Computed values

optB88-vdW//rev-vdW-DF2 gives the reaction Al(N(CH3)2)I* → Al(N(CH3)2)* + I* on Al-terminated γ-TiAl(110) (remark: this method puts whole depositions too far uphill) a ΔE$_{rxn}$ (species adsorbed separately) of 0.76 eV. optB88-vdW//rev-vdW-DF2 predicts that SiCl$_{3}$CH$_{3}$* decomposition to SiCl$_{2}$CH$_{3}$* + Cl* on the Si termination of C49-TiSi$_{2}$(021) in the a < c < b cell setting (remark: not checked against measurements) has a ΔE$_{rxn}$ (species adsorbed separately) of -1.00 eV. rev-vdW-DF2//r²SCAN+rVV10 gives the reaction SiMe3(NHSiMe3) → hmds* + H* (by N-H scission, opening one of the surface's Si-O bonds; SiMe3(NHSiMe3) = hexamethyldisilazane) on SiOCH model surface of methylated a-SiO$_{2}$ (2.8 Si-CH$_{3}$/nm², 1.4 OH/nm²) (1.45 nm² surface unit cell) (remark: not checked against measurements; one patch of a glass that a learned potential made; the slab may have a lower form) a reaction energy from the separated reactants to the adsorbed products of 1.06 eV. rev-vdW-DF2 gives the reaction cymene* + O* → cyclo[C(C(CH3)2)CHCHC(CH3)CHCH]* + OH* on Ru(10-11) (cymene: p-cymene) (remark: not checked against measurements) a ΔE$_{rxn}$ (species adsorbed separately) of 0.03 eV.